Computed values

formula; system; theory; remark; binding energy (positive if bound) relative to interstitial F 5.9 Å into the amorphous SiO2 (Fermi level at mid-gap of orthorhombic Hf0.5Zr0.5O2) [eV]; binding energy (positive if bound) relative to interstitial F 5.9 Å into the amorphous SiO2 (Fermi level at the CBM of orthorhombic Hf0.5Zr0.5O2) [eV]
F-decorated V_O near the interface between the (100) face of orthorhombic Hf0.5Zr0.5O2 and amorphous SiO2; within non-crystalline SiO2, 1.9 Å from interface no. 1; DFT-r2SCAN; "one site in one model; not checked against measurements"; 2.17; 1.62